According to DFT-HSE06, an O vacancy in the near-interface region of the SiO₂/4H-SiC stack with polar interfaces, model 3 (0.8 Å into a-SiO₂ from interface 1 (a-SiO₂ on Si-face (0001) 4H-SiC)) (remark: one site in one model; one charge is only metastable; the carrier is trapped on other atoms nearby; this method missed its lab check) has a transition level above valence band of 4H-SiC (0/-1) of 3.52 eV.
At the HISS level, C at an interstitial site near the interface between (0001)-oriented 4H-SiC and its Al₂O₃ overlayer (3.1 Å from interface 1 on the amorphous Al₂O₃ side, Si face (0001) of 4H-SiC, q = +2: 1 Al + 2 O bonds, q = -4: 4 Al bonds) (remark: one site in one model; a metastable level in HSE06; includes a wider rearrangement of the stack; the defect moves or rebonds away from this site; its depth differs with its charge; the same calculation in HSE06 missed its lab check) shows a transition level above valence band of 4H-SiC (-2/-3) of 1.54 eV.